First-principles data

GGA-PBEsol run on wurtzite Al0.67Sc0.33N with 33.3% Ga on the cation sublattice, zero pressure, one Sc16Al16Ga16N48 SQS finished: longitudinal acoustic velocity along c (open circuit) = 7.57 km/s
ωB97M-V//ωB97X-D3(BJ) run on gas-phase dissociation MoCl5(OMe2)⁺ → MoCl5⁺ + Me2O (remark: not checked against measurements; far from the other functionals) finished: ΔE of dissociation at 0 K = 1.20 eV
HSE run on interstitial O in amorphous InGaZnO4 (cooled at 3 K/ps), at a site where it rests at charge 0 as a peroxide ion, with O bonded to Ga at 1.98 Å, In at 2.39 Å, In at 2.48 Å, and O bonded to Zn at 2.09 Å, Zn at 2.12 Å, Ga at 2.13 Å (remark: a learned potential made the glass; not checked against measurements, and a related check on crystals missed; a single hole may be bound too weakly; one site in one model) finished: (0/−1) level's depth below the conduction band minimum = 0.29 eV, (0/−1) level relative to the valence band maximum = 2.36 eV
RPA+rSE@PBEsol//r²SCAN+rVV10 run on MoO2Cl2 on clean anatase TiO2(101), intact molecule, surface coverage 0.86 nm^-2 (remark: not checked against measurements; partly dissociated, with a bond stretched by over 18%) finished: energy of adsorption, negative when adsorption is favorable = -2.16 eV
r²SCAN on r²SCAN+rVV10 geometries run on bare Cu(111), C atom (in CH3In; bonded to 3 H and In) of reacted InMe3 (split into CH3In (on Cu) and 2 × CH3 (on Cu)), coverage 1.14 per nm² (remark: other products may be lower) finished: atoms-in-molecules (AIM) charge on C in the ground state = -0.34 e
HSE run on monoclinic HfO2 (space group P21/c), Ni on Hf's site, charge -2, spin 1, about C1 symmetry, nucleus: O with 3 Hf at 2.10 to 2.19 Å and 1 Ni at 2.20 Å, 2.2 Å from the atom with the most spin finished: ¹⁷O isotropic hyperfine coupling constant = -15.3 MHz, electron–nuclear dipolar coupling constant T for ¹⁷O (A∥ = A_iso + 2T) = -3.00 MHz, C_Q(¹⁷O) = -1.10 MHz, asymmetry of the EFG tensor = 0.35, Voronoi spin population of the atom = 0.027 electrons, N_s↑ − N_s↓ in the atom's PAW sphere = 0.004 electrons
r²SCAN+rVV10 run on cluster of 2 Bi atoms on Mo(110), lowest-energy structure lying parallel to the surface finished: minimum Bi–Bi distance within the cluster = 3.42 Å, d_min(Mo_surf) = 2.78 Å, total Bader charge of the cluster = -0.43 e, cluster-projected net spin moment, Hirshfeld scheme = 0.0 μ_B, E_adh (vs. isolated cluster at its as-adsorbed geometry, positive if bound) = 7.47 eV
ωB97X-D3(BJ) run on gas-phase reaction Hf(CH3O)3Cp + cyclo[OSiH2OSiH2] → Hf(OSiH2OSiH2(cyclo[CHCHCHCHCH]))(CH3O)3, second reactant: a molecular model of a siloxane ring of two Si; surface modeled: silica finished: interatomic distance of the former Hf–C bond in the product = 3.61 Å, Mayer bond order of the broken Hf-C bond in the product = 0.10, newly formed Hf–O bond distance in the product = 1.98 Å, Mayer bond order of the product's new hafnium–oxygen bond = 0.87, newly formed Si–C bond distance in the product = 1.90 Å, Mayer bond order of the product's new silicon–carbon bond = 0.91
PBE0-D3(BJ) run on gaseous NbF4 finished: dipole moment = 0.00 D, highest occupied molecular orbital (HOMO) energy = -6.53 eV, calculated H-L gap = 3.97 eV, zero-point vibrational energy (ZPVE) = 21.6 kJ mol⁻¹, standard molar entropy S°_m(298 K) = 336 J/(mol K), calculated harmonic wavenumber of the strongest IR absorption band = 711 cm-1
r²SCAN+rVV10 on rescaled r²SCAN geometries run on Ru (space group P6_3/mmc), B bound to a monovacancy (remark: not checked against measurements) finished: log₁₀ c_v for 50% B trapping at 100 °C (c_v in vacancies per host atom) = -28.5, log₁₀ c_v for 50% B trapping at 400 °C (c_v in vacancies per host atom) = -16.6, log₁₀ c_v for 50% B trapping at 800 °C (c_v in vacancies per host atom) = -11.1
r²SCAN+rVV10 run on non-crystalline HfSiO4, reaction Hf-O + H2 → Hf-H + H-O of one molecule with one Hf-O bond, minimum over the sampled bonds of this type (remark: this method missed its lab check on reaction energies; a learned potential made the glass; the search is unsure in glasses with a metal; the attacked bond doesn't fully break) finished: net reaction energy E_rxn (reference: molecule in vacuum and empty glass matrix, negative values favorable) = 0.17 eV
LAK + Boltzmann transport run on fcc Rh(111) under a graphene monolayer, in-plane cell area 100 Å² (remark: the same calculation in r2SCAN missed its lab check) finished: non-specularity 1 − p of electron scattering (0 if specular) = 0.675, surface-scattering contribution to the resistivity–thickness product per surface, thick-film limit = 3.49 μΩ cm nm
LAK on r²SCAN geometries run on a-In–Ga–Zn–O with cation ratio In:Ga:Zn = 2:1:1, Zn atom (bonded to 4 O; 3.88 Å from the defect) at an O vacancy (charge 0; the missing O was bonded to 4 In; nearest metals In at 1.7 Å, In at 1.9 Å, In at 2.4 Å, In at 2.7 Å and In at 3.6 Å) (remark: such values missed their lab check; a learned potential made the glass) finished: ⁶⁷Zn C_Q = -15.0 MHz
LDA run on ZrO2 (polar orthorhombic, Pca2_1) co-doped with Gd on 6.25% and Sc on 6.25% of cation sites, with charge-compensating vacancies on 3.12% of the O sublattice, zero external stress, one Zr28Gd2Sc2O62 SQS supercell, one domain, index 1 for the long axis and 3 for the polar axis, pointing along P relative to fluorite (remark: not checked against measurements; a more distorted form of the stress-free polar phase is lower) finished: elastic stiffness C44 = 68 GPa, elastic stiffness C55 = 67 GPa, elastic stiffness C66 = 96 GPa
PBE0-D3(BJ) run on gaseous InMe2(NSi2H6), NSi2H6: disilylamido finished: In-C bond length (central atom to ligand) = 2.140 Å, In-N bond length (central atom to ligand) = 2.094 Å, intrinsic atomic orbital charge on the central In = 1.04 e, atoms-in-molecules (AIM) charge of the central In atom = 1.34 e
r²SCAN+rVV10 run on bare Rh(111) slab, surface Rh atom (bonded to 9 Rh, and to Cl of the adsorbate; 0.1 Å above the adsorbate-free surface's top heavy atom; one of 5 alike) beside reacted BCl3 (split into BCl2 (on Rh) and Cl (on Rh)), at a coverage of 1.01/nm² (remark: other products may be lower) finished: smallest bonded Rh–Rh distance = 2.64 Å, longest Rh–Rh bond length = 2.73 Å, surface–adsorbate Rh–Cl bond length = 2.63 Å
r²SCAN+rVV10//rev-vdW-DF2 run on the reaction AlH2(Cp)* → AlH(Cp)* + H* on Al/Ir-terminated IrAl(110) (remark: this method puts whole depositions too far uphill; a bond is so stretched that an adsorbate may be little more than its pieces) finished: reaction energy for separately adsorbed reactants and products = 0.01 eV
PBE0-D3(BJ) run on gas-phase reaction B(OMe)3 → BH(OMe)2 + HCHO finished: magnitude of the imaginary vibrational frequency at the first-order saddle point = 641 cm-1, transition-state C-H bond length (bond being broken) = 1.600 Å, transition-state B-O bond length (bond being broken) = 1.905 Å, R_TS(B-H) for bond formation = 1.284 Å
r²SCAN+rVV10 run on α-quartz SiO2(10-10) with 7.6 vicinal silanols per nm², etch step (*O)3Si(OH) + HCl(g) → (*O)3SiCl + H2O(g) (HCl replacing OH), A_cell = 1.31 nm² (remark: not checked against measurements) finished: adsorption energy E_ads before reaction (negative = exothermic) = -0.41 eV, reaction energy ΔE_r (free reactants → free products) = 0.63 eV, final-state energy relative to the separated reactants (products still adsorbed) = -0.08 eV, E_des of the gaseous product = 0.71 eV
GGA-PBEsol run on tetragonal P42/nmc Hf0.5Zr0.5O2 with Mg substituting 3.12% of the cation sites and charge-compensating vacancies on 1.56% of the O sites, coherent with the (111) plane of the polar phase at 0% biaxial strain, in its own most stable orientation, one SQS supercell (Zr16Hf15MgO63) (remark: not checked against measurements) finished: direction-averaged optical permittivity = 5.30
ωB97X-D3(BJ) run on gas-phase reaction MoCl5 + Si(OH)(OSiH3)3 → Mo(OH)Cl4 + SiCl(OSiH3)3, second reactant: a molecular model of a lone silanol; surface modeled: silica finished: S(products) − S(reactants) at 298 K and 1 bar = 10.0 J/(mol K), ZPE contribution to the enthalpy of reaction = -2.3 kJ mol⁻¹
r²SCAN+rVV10 run on non-crystalline Al3O3N, reaction Al-O + H2O → Al-OH + H-O of one molecule with one Al-O bond, attack on Al bonded to 3 O and 1 N, at one 1.74 Å bond chosen for a low-energy TS, the leaving O linking 3 Al with angles of 117° and 126° to that bond (remark: this method missed its lab check on reaction energies; a learned potential made the glass; other bonds change too; the search is unsure in glasses with a metal; the attacked bond doesn't fully break) finished: net reaction energy E_rxn (reference: molecule in vacuum and empty glass matrix, negative values favorable) = 0.05 eV
HSE06+D3(BJ)//r²SCAN+rVV10 run on a 2-atom Pt cluster on bare Si(100), with buckled dimers (p(2×2)), lowest form found, including any reaction with the surface (remark: the same calculation in r2SCAN+rVV10 missed its lab check; an atom lies within the surface; it reacts with the surface, and a lower structure may well be missing; the program warned about an electronic state) finished: energy gain per atom on clustering of isolated adatoms (positive if clustering is favorable) = 0.07 eV
r²SCAN with HSE06 band edges + a hydrogenic model with r²SCAN's band mass run on sphalerite ZnSe, interstitial Na atom (remark: a lower state may be missing; the host's gap may be too narrow) finished: (+1/0) level relative to the valence band maximum = 2.40 eV, (+1/0) level's depth below the conduction band minimum = 0.02 eV